Calculated properties

r2SCAN run on CaHfRh₄Si₄ (P4/mmm) finished: EFG Vzz (Ca) = -1.91 ×10²¹ V/m², asymmetry parameter η of the Ca EFG tensor = 0.00, absolute value of the nuclear quadrupole coupling constant of calcium = 1.89 MHz, highest nuclear quadrupole resonance frequency of calcium = 0.404 MHz, EFG Vzz (Hf) = -6.52 ×10²¹ V/m², asymmetry parameter η of the Hf EFG tensor = 0.00